DFT results

compound; space group; case; theory; remark; ordinary Hall coefficient for ωcτ ≪ 1 at 295 K (RH < 0 for electrons) [×10⁻¹⁰ m³/C]
SnTa₃; No. 223; crystal structure from r2SCAN; r²SCAN + spin-orbit coupling + Boltzmann transport with a constant relaxation time; the same calculation in r2SCAN missed its lab check on Hall coefficients for a constant mean free path; 4.17